First-principles data

Compound	Symmetry	System	Functional	Result
Pd5HgP	P4/mmm	neutral Pd vacancy (12-fold site), 28-atom cell	r2SCAN meta-GGA	average outward movement of the atoms coordinating the defect site -0.025 Å; largest atomic shift in the host crystal 0.092 Å
ScAg2O4	I41/a	-	SevenNet-0 (machine-learned potential)	ΔHf -1.26 eV per atom
Ag₁₅Pt	P6̄m2	neutral silver vacancy (V_Ag) (site 4 of 5), simulation box of 32 atoms	SG4	density of electronic states g(E) within roughly 0.4 eV on either side of the Fermi level 0.305 states/eV per atom
As₂Ca₆Ni	P6̄2m	-	r2SCAN meta-GGA	average volume per atom 26.5 Å³ per atom